Ti2GeSiO8 [C2] | r2SCAN | enthalpy of formation: -2.78 eV atom⁻¹
LiAg$_{2}$ [P-3m1] | RPBE | average volume per atom: 17.8 Å³ per atom